Calculated properties

compound  space group  method  result  expt.
Ag2Hg  P63/mmc  DFT (LDA)  calculated band gap 0.00 eV  -
Ga$_2$AlIn$_3$S$_3$Se$_3$  Cm  DFT-r2SCAN  hole mass (harmonic mean over directions) 0.396 m_e  -
CuSe  F-43m  PBE+D3(BJ)  density 5.965 g/cm³; mean distance to the nearest neighbour 2.344 Å; lattice constant a 5.414 Å; shortest distance from Cu to another atom 2.344 Å  CuSe (klockmannite, P63/mmc): density = 6.121 g/cm³
InGaS2  P-3m1  optB88-vdW  volume 24.7 Å³/atom  -